Computed values

When BiGaTiS5 in P-1, no. 2 is calculated with r2SCAN+rVV10, the atomic volume is 22.7 Å³/atom. We ran r2SCAN on BaTi2PdAs4 in P-1, no. 2 and found that its atomic volume is 21.5 Å³/atom.